{"compound": "gaseous SeMe(OSiMe3)", "method": "PBE0-D3(BJ)", "dipole moment [D]": 1.48, "highest occupied molecular orbital eigenvalue, ε_HOMO [eV]": -6.06, "calculated HOMO-LUMO energy gap [eV]": 5.32, "zero-point energy (ZPE) [kJ mol⁻¹]": 400.3, "entropy at 298 K and standard pressure [J/(mol K)]": 454, "harmonic wavenumber of the most intense infrared absorption [cm^-1]": 919}
{"compound": "gaseous MoI3", "system": "name: molybdenum triiodide", "method": "ωB97M-V without VV10//ωB97X-D3(BJ)", "dipole moment [D]": 0.00}